r²SCAN+rVV10 gives MnScCrTe4 [Imma, No. 74] a volume of 28.8 Å³ per atom.
DFT (r2SCAN) predicts that the (100) surface of Ni5N [I4/m] (no spin) has a work function of 4.64 eV.
diffusion Monte Carlo on cohesion (with LDA's fixed nodes, against r²SCAN+rVV10) predicts that Sc2ZrO4F2 [Pbca, No. 61] has a correction by diffusion Monte Carlo to the cohesive energy of -0.16 eV per atom.
hybrid DFT (HSE06) predicts that Sc2Be3C3 [P6_3/mmc, No. 194] has a calculated least direct gap of 2.12 eV.
r²SCAN+rVV10 predicts that the (110) surface of Mn2ZnSn [Cmcm] has a surface energy of 1.01 J/m².
r²SCAN+U predicts that Ni2NbO5 [Cc, No. 9] has a net magnetic moment of 0.38 μB per atom.
a learned potential, on a structure that the potential relaxed and DFT didn't predicts that AlSi5B23 [P1] has a volume by a learned potential, on a structure that it relaxed and DFT didn't of 9.68 Å³ per atom, a formation energy by a learned potential, on a structure that it relaxed and DFT didn't of -0.012 eV per atom and an energy above rivals by a learned potential, on a structure that it relaxed and DFT didn't of 24 meV per atom.
DFT (PBEsol) gives Ti2Fe2GaC3 [P6_3/mmc, No. 194] a volume of 10.1 Å³ per atom.
DFT (r2SCAN) gives MgMn2ZnGe2 [P4mm, No. 99] a largest atomic moment of 3.48 μB, a magnetisation of 0.00 T, a size of the spin polarisation at Fermi level of 0.00 % and a lead of parallel spins over the best other order of -81 meV per magnetic atom.
r²SCAN+U gives LiMoSiO4 [Pnma, No. 62] a volume of 10.7 Å³ per atom.
hybrid DFT (HSE06) predicts that TlPbOF [P4/nmm, No. 129] has a calculated least direct gap of 3.36 eV.
r²SCAN+rVV10 predicts that CaLaThB3N6 [P-1, No. 2] has a density of 6.00 g/cm³, an energy above competing phases of 28 meV/atom and a cohesive energy of 6.62 eV/atom.
DFT (r2SCAN) gives Fe7Ta3O18 [P312, No. 149] (remark: the magnetic order is undecided) a lead of parallel spins over the best other order of -336 meV per magnetic atom.
DFT (r2SCAN) gives rutile-type zirconia (no spin) a density of 5.30 g/cm³ and a cohesive energy of 7.47 eV/atom. In the lab, ZrO2 (phase not stated) shows a density of 5.75 g/cm³ (293 K) and a cohesive energy of 7.573 eV per atom (heats of formation).
r²SCAN+rVV10 predicts that Zn3O2S [P1, No. 1] has a volume of 14.1 Å³ per atom.
DFT (r2SCAN) predicts that CuNbO4 [P-1] has a net magnetic moment of 0.00 μB per atom.
r²SCAN+rVV10 predicts that ThCu5Sb3 [P2_1/m, No. 11] has a volume of 18.9 Å³ per atom.
DFT (r2SCAN) predicts that MgPdC [P3, No. 143] has a formation energy of -0.42 eV per atom.
DFT (r2SCAN) predicts that CaCoSiH [P4/nmm, No. 129] has a volume of 14.6 Å³ per atom.
DFT (r2SCAN) gives Mg3ScN3 [Ima2, No. 46] a calculated least direct gap of 2.19 eV.
DFT (r2SCAN) predicts that SrAg5Bi3 [P3, No. 143] has a calculated band gap of 0.00 eV.
DFT (r2SCAN) predicts that WN2 (tungsten dinitride) [P4_2/mnm, No. 136] has a net magnetic moment of 0.00 μB per atom.
DFT (r2SCAN) predicts that Nd2Zr3N3 [P4/n, No. 85] has a volume of 18.3 Å³ per atom.
r²SCAN+U predicts that Ca3ZnCoO6 [Cc, No. 9] has a formation energy of -2.32 eV per atom.